GaScN2 in P-4m2 by GGA-PBE => energy relative to the P-6m2 structure -18.12 meV/atom
TiNb5N6 in R32 by DFT-LDA => volume 10.1 Å³ per atom